Simulation summary

Task: estimate the r2SCAN+rVV10 result for BaZrCl6 in R-3.
Answer: change of the mean refractive index with pressure 37.90 10⁻³ per GPa, largest acousto-optic figure of merit for longitudinal sound 41.97 10⁻¹⁵ s³/kg and largest Brillouin figure n⁷p²/ρv 546 10⁻⁹ m² s/kg

Task: estimate the r²SCAN result for Ga2MoO6 in P42/mnm.
Answer: change of the mean refractive index with pressure -1.39 10⁻³ per GPa, largest stress-optic coefficient 4.57 per TPa, largest acousto-optic figure of merit for longitudinal sound 3.97 10⁻¹⁵ s³/kg and largest Brillouin figure n⁷p²/ρv 193.3 10⁻⁹ m² s/kg

Task: estimate the r2SCAN+rVV10 result for α-NaFeO2-type potassium bismuth sulfide.
Answer: change of the mean refractive index with pressure 6.76 10⁻³ per GPa, largest stress-optic coefficient 40.58 per TPa, largest acousto-optic figure of merit for longitudinal sound 14.14 10⁻¹⁵ s³/kg and largest Brillouin figure n⁷p²/ρv 524 10⁻⁹ m² s/kg

Q: What does r2SCAN+rVV10 give for Cs2MgGeTe4 in C2?
A: The change of the mean refractive index with pressure is 126.66 10⁻³ per GPa, the largest stress-optic coefficient is 108.47 per TPa, the largest acousto-optic figure of merit for longitudinal sound is 738.66 10⁻¹⁵ s³/kg and the largest Brillouin figure n⁷p²/ρv is 3497 10⁻⁹ m² s/kg.

Q: What does r2SCAN+rVV10 give for Cs4SeCl2 in Cmmm?
A: The change of the mean refractive index with pressure is 109.34 10⁻³ per GPa, the largest stress-optic coefficient is 41.34 per TPa and the largest Brillouin figure n⁷p²/ρv is 851 10⁻⁹ m² s/kg.

Task: estimate the r²SCAN result for chalcopyrite cadmium germanium phosphide in I-42d.
Answer: change of the mean refractive index with pressure -16.51 10⁻³ per GPa, largest stress-optic coefficient 40.37 per TPa, largest acousto-optic figure of merit for longitudinal sound 71.76 10⁻¹⁵ s³/kg and largest Brillouin figure n⁷p²/ρv 442.1 10⁻⁹ m² s/kg

Q: What does r2SCAN+rVV10 give for BaPbV2O7 in P2_1/c?
A: The change of the mean refractive index with pressure is 21.74 10⁻³ per GPa, the largest stress-optic coefficient is 13.44 per TPa, the largest acousto-optic figure of merit for longitudinal sound is 24.82 10⁻¹⁵ s³/kg and the largest Brillouin figure n⁷p²/ρv is 488 10⁻⁹ m² s/kg.

Q: What does r²SCAN give for K3TeSeSBr in Pm?
A: The change of the mean refractive index with pressure is 47.65 10⁻³ per GPa, the largest acousto-optic figure of merit for longitudinal sound is 122.77 10⁻¹⁵ s³/kg and the largest Brillouin figure n⁷p²/ρv is 1360.9 10⁻⁹ m² s/kg.